DFT results

NaCl (space group #71), tellurium replacing chlorine, 1-in-16 doping, with +0.75% equibiaxial strain parallel to (110) / PBEsol / substitution energy 4.08 eV